Computed values

Calculations on orthorhombic Be8SnTe10 (space group P222_1) (temperature: 300) with Boltzmann equation in r2SCAN+rVV10 yield a lattice thermal conductivity in r2SCAN with dispersion forces at 300 K in the worst direction of 1.01 W/(m K), a ratio of the lattice thermal conductivity in r2SCAN with dispersion forces at 300 K in the best direction to that in the worst of 6.9, a mean width of the phonons, as a share of their frequency, in r2SCAN with dispersion forces at 300 K of 1.3 % and a share of the lattice thermal conductivity that is tunnelling between modes at 300 K by the Boltzmann equation in r2SCAN of 6.00 %.